DFT results

Calculations on a surface O atom (bonded to 4 Ga; 1.6 Å below the adsorbate-free surface's top heavy atom) beside reacted H2 (split into H (on Ga) and H (on O)) on clean β-Ga2O3(010) slab (at a coverage of 0.73/nm²) with r²SCAN+rVV10 (remark: the surface is metastable, as it has a lower form; other products may be lower) yield a shortest O–Ga bond of 1.91 Å and an O-Ga bond length (max) of 2.17 Å.